Simulation summary

| Compound | Symmetry | Case | Method | Result |
|---|---|---|---|---|
| As₄Si₃ | P31c, trigonal | - | PBEsol | minimum optical phonon frequency ω_min at the Γ point (imaginary modes negative) 52.60 cm-1 |
| Al₂Li₃ | R-3m, rhombohedral | with the lattice vectors of Li₃In₂ | PBE | mean nearest-neighbour distance 2.866 Å; average nearest-neighbor distance at the 14-coordinate Al site 3.103 Å |
| WMoAl10 | P312 | +2% biaxial strain in the (10-10) plane | EAM (force field) | strain-induced change in total energy 3.957 meV/atom; mean biaxial stress (tension positive) 1.792 GPa |
| 1T-hafnium diselenide | - | [11-20]–[0001] shear strain: +1.5% | optB88-vdW | minimum optical phonon frequency ω_min at the Γ point (imaginary modes negative) 88.29 cm-1 |